{"formula": "Sc6Ru5Fe", "sg": "C2/m", "case": "Ni replacing Ru (site 1 of 3), 1 out of 10", "xc": "r²SCAN", "remark": "doubtful: the cells may be in different spin or electronic states, so their differences needn't come from the stated change", "total spin magnetic moment of the cell [μB]": 4.906}
{"formula": "Sc3In2GaN6", "sg": "Pm", "case": "Cd replacing Sc (site 3 of 3), 1 out of 12", "xc": "LDA", "remark": "doubtful", "total spin magnetic moment of the cell [μB]": 0.004, "maximum site-projected spin moment [μB]": 0.001}
{"formula": "Ca6GeO8", "sg": "Fm-3m", "case": "neutral Li interstitial, 30-atom cell", "xc": "GGA-PBEsol", "remark": "doubtful", "total spin magnetic moment of the cell [μB]": 0.377, "maximum site-projected spin moment [μB]": 0.070}
{"formula": "In2Te5", "sg": "C2/m", "case": "neutral Te vacancy (next to 4 Te), 35-atom cell", "xc": "rVV10", "remark": "doubtful", "total spin magnetic moment of the cell [μB]": 0.301, "maximum site-projected spin moment [μB]": 0.036}
{"formula": "strontium yttrate", "sg": "I41/amd", "case": "K replacing Sr, 1 out of 4", "xc": "SCAN+rVV10", "total spin magnetic moment of the cell [μB]": 1, "maximum site-projected spin moment [μB]": 0.168}
{"formula": "HfCl2Br2", "sg": "P2/c", "case": "La replacing Hf, 1 out of 6", "xc": "r²SCAN+D3(BJ)", "total spin magnetic moment of the cell [μB]": 1, "maximum site-projected spin moment [μB]": 0.442}
{"formula": "elpasolite Cs2NaUCl6", "case": "Br replacing Cl, 1 out of 18", "xc": "PBEsol+SOC", "remark": "doubtful: the moment doesn't fit the electron count, so bands are partly filled on this k-mesh", "total spin magnetic moment of the cell [μB]": 7.769, "maximum site-projected spin moment [μB]": 2.473, "maximum magnitude of the site-projected orbital moment [μB]": 4.392}
{"formula": "SnGe3O8", "sg": "C2", "case": "Sb replacing Ge (site 2 of 2), 1 out of 6", "xc": "GGA-PBEsol", "total spin magnetic moment of the cell [μB]": 1, "maximum site-projected spin moment [μB]": 0.217}